We ran PET-OMat-S (machine-learned potential) on cubic BAs in F-43m (+3% (001) biaxial strain) and found that its strain energy E_s is 20.55 meV per atom and its mean in-plane normal stress in the tension-positive convention is 7.569 GPa.